Simulation summary

When zinc blende Al0.67Sc0.33N with Gd on 2.08% of the cation sites (stress-free, one quasi-random Al31Sc16GdN48 cell) is calculated with HSE06 on r2SCAN+rVV10 geometries (remark: not checked against measurements), the energy relative to the wurtzite phase is 115.0 meV per formula unit.
We ran HSE06 on r2SCAN+rVV10 geometries on Gd-substituted GaN in the zinc blende structure, with a Gd cation site fraction of 33.3% (zero pressure, one Ga₃₂Gd₁₆N₄₈ SQS) (remark: not checked against measurements) and found that its energy relative to the wurtzite phase is 69.0 meV per formula unit.
When layered hexagonal (held flat) GaN with Gd on 4.17% of the cation sites (stress-free, one quasi-random Ga46Gd2N48 cell) is calculated with HSE06 on r2SCAN+rVV10 geometries (remark: not checked against measurements), the energy relative to the wurtzite phase is 459.6 meV per formula unit.
We ran DFT-LDA on AlN in the flat-layer P6_3/mmc-type hexagonal structure (planarity imposed), with Zn on 16.7% and Si on 16.7% of cation sites (zero pressure, one Al₃₂Zn₈Si₈N₄₈ SQS) (remark: not checked against measurements) and found that its energy relative to the wurtzite phase is 293.4 meV per formula unit.
We ran GGA-PBEsol on zb-AlN:Mg,Si with Mg on 16.7% and Si on 16.7% of cation sites (zero pressure, one Al₃₂Mg₈Si₈N₄₈ SQS) (remark: not checked against measurements) and found that its energy relative to the wurtzite phase is 22.4 meV per formula unit.
We ran r²SCAN on B1-phase AlN with Yb occupying 33.3% of cation sites (zero pressure, one Al₃₂Yb₁₆N₄₈ SQS) (remark: the same calculation in r2SCAN+rVV10 missed its lab check) and found that its energy relative to the wurtzite phase is 304.1 meV per formula unit.
We ran HSE06 on r2SCAN+rVV10 geometries on zb-AlN:Mg,Ti with Mg on 16.7% and Ti on 16.7% of cation sites (zero pressure, one Al₃₂Mg₈Ti₈N₄₈ SQS) (remark: not checked against measurements) and found that its energy relative to the wurtzite phase is 51.6 meV per formula unit.
We ran GGA-PBEsol on layered hexagonal (held flat) AlN with La on 8.33% of the cation sites, with the dopants confined to every second basal plane (stress-free, Al44La4N48 cell) (remark: not checked against measurements) and found that its energy relative to the wurtzite phase is 272.9 meV per formula unit.
When B1-phase ZnO with Be occupying 4.17% of cation sites (zero pressure, one Zn₄₆Be₂O₄₈ SQS) is calculated with r2SCAN+rVV10 (remark: this method missed its lab check), the energy relative to the wurtzite phase is 192.9 meV per formula unit.
When AlN in the flat-layer P6_3/mmc-type hexagonal structure (planarity imposed), with Zn on 6.25% and Mo on 2.08% of cation sites (zero pressure, one Al₄₄Zn₃MoN₄₈ SQS) is calculated with GGA-PBEsol (remark: not checked against measurements), the energy relative to the wurtzite phase is 173.5 meV per formula unit.
When B1-phase GaN with Yb occupying 25% of cation sites (zero pressure, one Ga₃₆Yb₁₂N₄₈ SQS) is calculated with GGA-PBEsol (remark: the same calculation in r2SCAN+rVV10 missed its lab check), the energy relative to the wurtzite phase is 488.2 meV per formula unit.
When ZnO in the NaCl (B1) structure containing 4.17% lithium and 4.17% gallium on the metal sites (zero pressure, one Zn₄₄Li₂Ga₂O₄₈ SQS) is calculated with r²SCAN (remark: the same calculation in r2SCAN+rVV10 missed its lab check), the energy relative to the wurtzite phase is 185.0 meV per formula unit.
We ran DFT-LDA on zinc blende ZnO with Ca on 8.33% of the cation sites (stress-free, one quasi-random Zn44Ca4O48 cell) (remark: not checked against measurements) and found that its energy relative to the wurtzite phase is 19.1 meV per formula unit.
When rocksalt Al₀.₆₇Sc₀.₃₃N co-doped with 2.08% Ti on the cation sublattice and 2.08% C on the anion sublattice (zero pressure, one Al₃₁Sc₁₆TiCN₄₇ SQS) is calculated with HSE06 on r2SCAN+rVV10 geometries (remark: the same calculation in r2SCAN+rVV10 missed its lab check), the energy relative to the wurtzite phase is 101.6 meV per formula unit.
When Zr-doped zinc-blende AlN (18.8% of cation sites) with 6.25% compensating cation vacancies (zero pressure, one Al₃₆Zr₉N₄₈ SQS) is calculated with GGA-PBEsol (remark: not checked against measurements), the energy relative to the wurtzite phase is 104.2 meV per formula unit.
When planar-constrained hexagonal h-AlN with 50% of the cations replaced by Sc (zero pressure, one Al₂₄Sc₂₄N₄₈ SQS) is calculated with r²SCAN (remark: not checked against measurements), the energy relative to the wurtzite phase is 21.2 meV per formula unit.